C9H5N [P-1, No. 2]; r²SCAN+D4 (remark: doubtful); me* 2.12 m0
BrCl2Li2Rb [Immm, No. 71], +0.8% [010] uniaxial strain; r²SCAN+rVV10; me* 0.41 m0